1. CaAg2Ge2 (I4/mmm), -1% uniaxial strain along [110]: DFT (r2SCAN) lowest ω_opt(Γ) (< 0 if imaginary) 65.55 1/cm
2. cubic Laves phase HfCr₂: hybrid DFT (HSE06) lowest ω_opt(Γ) (< 0 if imaginary) 171.8 1/cm